1. amorphous HfO2 with 6.7 OH per nm², reaction O-H* + GaMe3 → O-GaMe2* + CH4 (GaMe3 = trimethylgallium) at a full inhibitor layer of aniline (bound by aniline + OH* → C6H6N* + H2O; 4.2 per nm²), 1.19 nm² cell, gas at 10 Pa: transition-state theory on r²SCAN+rVV10 (remark: not checked against measurements; one patch of a glass that a learned potential made; with estimated vibrations) Arrhenius activation energy of the reaction from the adsorbed state (250 °C) 1.20 eV, log10 of the prefactor of the reaction from the adsorbed state in s⁻¹ (250 °C) 8.0, log10 of the rate constant of the reaction from the adsorbed state in s⁻¹ (250 °C) -3.5, log10 of the reverse rate constant in s⁻¹ (250 °C) -9.1, Arrhenius activation energy of desorption of the gaseous product (250 °C) 0.03 eV, log10 of the prefactor of desorption of the gaseous product in s⁻¹ (250 °C) 12.6